First-principles data

compound & system & method & remark & segregation energy relative to the same defect in bulk Al₃Sc (negative = favourable) [eV] \\
\hline
diffusion of the Al vacancy along the coincidence interface of Al3Sc(111) with two sheets of graphene & surface cell ratio 3:16, relative rotation 30°, residual graphene strain 1.8% / 1.8% & rev-vdW-DF2 & the same calculation in r2SCAN missed its lab check; an idealized interface & -0.14 \\
diffusion of the Sc self-interstitial along the coincidence interface of Al3Sc(111) with Ti-terminated TiN(111) & matched at 1:4 surface cells, rotated by 0°, TiN strained by -3.4% and -3.4% & GGA-PBEsol & the same calculation in r2SCAN missed its lab check; an idealized interface; the defect's lowest form includes an antisite, and might come apart & -0.46 \\